DFT results

[GAM] (1 0 0)-oriented CePtSi surface (I41md), film 6.1 angstroms in thickness: density of states N(E) averaged over approximately E_F ± 0.2 eV = 5.221 states/eV per atom
[r2SCAN meta-GGA] beta-CsBiS2, neutral S vacancy defect (6-fold site), 32-site supercell: average nearest-neighbor outward relaxation at the defect site = -0.186 Å, maximum change in position of a host atom = 0.544 Å
[MACE-MPA-0 (machine-learned potential)] PrAlH6 (R-3m): V/N = 10 Å3/atom
[DFT (PBEsol)] KCrOsO6 (P312) (remark: not the ground state; doubtful): frequency of the lowest Γ-point optical mode (negative values denote imaginary frequencies) = 97.12 cm⁻¹
[PBEsol+DMFT] Cr4SnSe8 (R-3m), neutral Se vacancy defect (site 2 of 2), 26-site supercell: maximum long-time d-shell magnetic moment in the paramagnetic phase = 3.174 μ_B, instantaneous d-shell moment (maximum over sites) = 3.433 μ_B
[DFT (PBEsol)] (1 0 0)-oriented YIr2GaSi surface (P4/nmm), film 4.1 angstroms in thickness: vacuum work function = 4.2 eV
[DFT-LDA] CaAu5GaGe (Imm2) (remark: doubtful: it includes the strain energy of another functional's geometry): enthalpy of mixing ΔH_mix from the Immm end members CaAu5Ga2 and CaAu5Ge2 = -1.493 meV per atom
[HSE06 hybrid DFT] L12 TiPd3, Pt substituting for Pd, doped with 8.33% platinum: density of states N(E) averaged over approximately E_F ± 0.4 eV = 0.514 states/eV per atom